## ordered In0.5Ga0.5S, 2D slab, lattice parameters set to InGaSe2 values
PBEsol results
remark: doubtful
electron affinity: 5.0 eV

## ordered Sn0.5Si0.5O2 (Cmmm)
SCAN results
volume: 10 Å³/atom

## C15 NbCo2, (110) in-plane biaxial strain of -2.25%, no out-of-plane cell relaxation
PBE results
calculated band gap: 0.0 eV
measured: unstrained NbCo2 (MgCu2 type, Fd-3m): band gap 0 eV (a metal, no gap)

## HfWN2 (P-6m2)
r2SCAN+rVV10 results
density of states within about 0.2 eV of the Fermi level: 0.152 states/eV per atom
mean Fermi velocity: 2.763 10⁵ m/s

## CaCdC2O6 (R-3), (10-10) in-plane biaxial strain of +1.5%, no out-of-plane cell relaxation
PBEsol results
mean distance to the nearest neighbour: 1.505 Å
shortest distance from Ca to its first shell of neighbours: 2.362 Å
longest distance from Ca to its first shell of neighbours: 2.379 Å

## 24R-silicon carbide, at 1.5 GPa
LDA results
lattice constant a: 3.061 Å
lattice constant c: 60.05 Å
density: 3.280 g/cm³
mean distance to the nearest neighbour: 1.874 Å
shortest distance from C to its first shell of neighbours: 1.873 Å
longest distance from C to its first shell of neighbours: 1.882 Å
measured: SiC (27R, R3m) at ambient pressure: a = 3.079, c = 67.996 Å; SiC (phase not stated) at ambient pressure: density 3.21 g/cm³ (pore-free)

## CdMnSSe (Cm), biaxially strained by -1.5% in the (001) plane
PBE results
magnetic moment: 1.2 μB/atom

## rutile titanium dioxide (P4_2/mnm), uniaxially strained by +2% along [001], zero transverse strain
PET-OMAD-S (machine-learned potential) results
energy relative to the unstrained cell: 5.861 meV/atom
uniaxial stress, positive in tension: 8.974 GPa

## Li4Tl2CSe (R-3m)
PBE results
density of states within about 0.2 eV of the Fermi level: 0.267 states/eV per atom

## vanadium(III) oxybromide (VOBr), 2D slab
revPBE results
work function: 4.9 eV

## Ti3Ta3Al2C4 (P-3m1), biaxially strained by -1.6% in the (11-20) plane
PBE results
lattice constant c: 18.63 Å
density: 8.526 g/cm³
mean distance to the nearest neighbour: 2.246 Å
shortest distance from C to its first shell of neighbours: 2.064 Å
longest distance from C to its first shell of neighbours: 2.220 Å
strain normal to the (11-20) plane: 0.836 %

## IrPtAl2 (P4/mmm), biaxially strained by +3% in the (001) plane
revTPSS results
remark: doubtful
mean Fermi velocity: 7.139 10⁵ m/s

## TaV3C4 (Pm-3m)
AM05 results
volume: 9 Å³/atom

## vacancy-ordered double perovskite cesium hexachlorotitanate
r2SCAN results
Poisson's ratio (Hill average): 0.276
longitudinal speed of sound in a polycrystal: 2.568 km/s
transverse speed of sound in a polycrystal: 1.430 km/s
elastic Debye temperature: 151.3 K

## MnFe2 (C2/m)
MEAM (force field) results
shear modulus (Hill average): 43.34 GPa
Young's modulus (Hill average): 118.4 GPa
Poisson's ratio (Hill average): 0.366
longitudinal speed of sound in a polycrystal: 5.169 km/s
transverse speed of sound in a polycrystal: 2.375 km/s
elastic Debye temperature: 348.0 K

## Ta3NiC4 (Immm)
PET-OMat-S (machine-learned potential) results
volume: 10 Å³/atom